DFT results

PBEsol ΔSCF on r²SCAN geometries predicts that an As-vacancy complex in Ge (at the measured lattice, charge -1, atom: Ge with 3 Ge at 2.45 to 2.46 Å and 1 As at 2.48 Å, 2.5 Å from the defect) (remark: such values missed their lab check; the ground state's spin is unsure; one k-point can split like atoms by about 0.3 eV) has a core-level Ge 2p binding-energy shift (relative to the perfect crystal) of -0.12 eV.
r²SCAN ΔSCF on HSE06 geometries predicts that a Ge atom (bonded to 3 Si at 2.34 to 2.38 Å and 1 Ge at 2.42 Å; 2.4 Å from the defect's centre; 4.8 Å into the Si0.75Ge0.25 from the interface) at a Si vacancy (charge -1; spin moment 1 μB; 3.4 Å into the Si0.75Ge0.25 from the interface) in a stack of SiO2 on Si0.75Ge0.25(001) pseudomorphic to Si (remark: atoms' shifts narrowly missed their lab check; one small model of the interface; the alloy is an ordered stand-in; the mean of any spin-split line; atoms move off their sites; a bond of the stack has broken; the defect has rebonded away from its first site) has a core-level Ge 2p binding-energy shift (relative to the same atom without the defect) of -0.44 eV.